Computed values

BiInSe3 (R3m, rhombohedral), two-dimensional crystal, 1 monolayer / r2SCAN+D4 (remark: doubtful: it includes the strain energy of another functional's geometry) / ΔH_f: -0.5 eV/atom
GaBNP (R3m) / PET-OMAD-S+D3(BJ) (machine-learned potential) / ΔH_f: -0.5 eV/atom